1. MoReSe4 (C2/m, No. 12): r²SCAN+rVV10 volume 20.5 Å³/atom